DFT results

compound	symmetry	case	method	formation energy from the elements [eV/atom]	experimental value
lithium iridium antimonide Li₆Ir₃Sb	P3̄1m	-	r²SCAN	-0.24	-
intermetallic Ti₃Tc₂Ag₇	P4/mmm	-	GGA-PBEsol	-0.18	-
SrTl3	Pm-3m	-	GGA-PBE	-0.25	-
Cs2GeF6	Fm-3m	-	r²SCAN	-3.02	-
BiBr3	R-3c	-	HSE06+D3	-0.73	BiBr3 (P21/c): formation enthalpy -63 kcal/mol (298 K)
CoGa10	P4/mmm	-	r²SCAN	0.08	-
thallium magnesium chloride TlMgCl₃	Pnma	-	r2SCAN+rVV10	-1.84	-
intermetallic U₂Ru₃Ga	R3̄m	-	GGA-PBEsol	-0.27	-
strontium beryllium fluoride SrBeF₄	Pnma	-	r²SCAN	-3.91	-
CaB₃C₃	P6̄2m	-	GGA-PBEsol	-0.12	-
cesium tantalum fluoride CsTaF₆	Ia3̄	-	r²SCAN	-3.52	-
potassium rhodium arsenide K₃RhAs	P4/nmm	-	r²SCAN	-0.34	-
barium strontium palladium oxide Ba₂Sr₂PdO₅	Immm	-	r²SCAN	-2.46	-
Ca₃Sr₃C₆S₂	P2₁	-	BEEF-vdW	-0.72	-
palladium indium sulfide Pd₅InS	P4/mmm	-	r²SCAN	-0.42	-
CdBiO₂Cl	P2₁/m	-	r2SCAN+D4	-1.43	-
LaIrSi	P213	-	r²SCAN	-1.10	-
Sr2CuGa	R3m	-	r²SCAN	-0.27	-
intermetallic MgPd₂Al	Fm3̄m	-	r²SCAN	-0.83	-
barium gallium tin selenide BaGa₂SnSe₆	P1	-	r²SCAN	-1.00	-
iridium zinc germanide Ir₄Zn₃Ge	Im3̄m	-	r²SCAN	-0.25	-
barium rhodium germanide BaRhGe	P4/nmm	-	optB88-vdW	-0.70	-
HgLiSeBr	Pmm2	-	HSE	-0.97	-
tantalum oxide Ta₅O₁₁	P4̄m2	-	r2SCAN+rVV10	-2.93	-
intermetallic WPt	Pmma	-	r²SCAN	-0.24	-
RbNaZn2P2	Pmma	-	r2SCAN+rVV10	-0.50	-
niobium telluride Nb₅Te₄	I4/m	non-spin-polarized	r²SCAN	-0.46	-
BiTe₂O₅F	P2₁	-	r2SCAN+D4	-1.36	-
intermetallic Li₅Cd₃	P6₃/mcm	-	r2SCAN+rVV10	-0.14	-
Na₈Te₃F₂	I4̄m2	-	r²SCAN	-1.65	-
KMo3S3	P63/m	-	r²SCAN	-0.95	-
CsBr2Cl	Pmma	-	r2SCAN+rVV10	-1.16	-